compound; space group; system; functional; result
intermetallic Nb₃Cr₂Mo₄; P3̄m1; -; r2SCAN meta-GGA; "density 9.181 g cm⁻³; mean distance to the closest neighbouring atom 2.669 angstrom; length of lattice vector a 4.436 angstrom; length of lattice vector c 8.136 angstrom; mean Cr-site bond distance (CN = 14) 2.891 angstrom"
TiMoRu2; P4/mmm; +1.6% biaxial strain in the (100) plane, other dimensions held; GGA-PBEsol; "Fermi velocity averaged over the Fermi surface 4.219 10⁵ m/s; energy relative to the unstrained structure 12.78 meV/atom; average in-plane stress (tensile positive) 9.159 GPa"